formula & symmetry & functional & remark & formation energy [eV per atom] \\
\hline
SrRuPb2O6 & R-3 & DFT (PBEsol) & - & -1.45 \\
ordered In0.2Ga0.8As & Imm2 & PET-OMat-S (machine-learned potential) & - & -0.30 \\
AgCuAl2 & P6_3mc & HSE06 hybrid DFT & - & -0.06 \\
CoNi2Al & R-3m & rev-vdW-DF2 & doubtful: it includes the strain energy of another functional's geometry & -0.12 \\
AgPdAu6 & I4/mmm & DFT-LDA & doubtful: it includes the strain energy of another functional's geometry & -0.03 \\
LaLu2In3 & P4/mmm & HSE06 hybrid DFT & - & -0.54 \\
SrAu2Sn2 & P2_1/m & DFT (PBEsol) & - & -0.59 \\
NaCa2SbO & P4/mmm & DFT-LDA & - & -1.92 \\
Sr3In4 & Immm & HSE06 hybrid DFT & - & -0.47 \\
CsAlC2S3O3 & P1 & DFT-LDA & doubtful: it includes the strain energy of another functional's geometry & -1.23 \\
Nb6Cd3Ag & Amm2 & DFT-LDA & doubtful: it includes the strain energy of another functional's geometry & 0.10 \\
MoRhCu & Imm2 & RPA@r2SCAN & doubtful: it includes the strain energy of another functional's geometry & -0.03 \\
Ti4Cu3Hg & I4/mmm & r2SCAN meta-GGA & - & 0.00 \\
Nb3CN2 & P-62m & PET-OMAD-S (machine-learned potential) & - & -1.03 \\
Pd5CdP & P4/mmm & r2SCAN meta-GGA & - & -0.50 \\
ScAgZn2 & Fm-3m & rSCAN & - & -0.29 \\
Au3Tl2InO6 & C2/m & r2SCAN meta-GGA & - & -0.72 \\
Na3TaSSe3 & R3m & r2SCAN meta-GGA & - & -1.18 \\
Fr2NbSeI5 & I4mm & HSE06 hybrid DFT & - & -1.16 \\
BaAl2Se4 & Ama2 & DFT (PBEsol) & - & -1.20 \\
Co7Ag & Fm-3m & MACE-MPA-0 (machine-learned potential) & - & 0.23 \\
SrMgSi4 & P6/mmm & DFT (PBEsol) & - & -0.16 \\
FeAgNi & I4mm & DFT (PBEsol) & - & 0.21 \\
Mg9InAl2 & P4/mmm & DFT (PBEsol) & - & -0.03 \\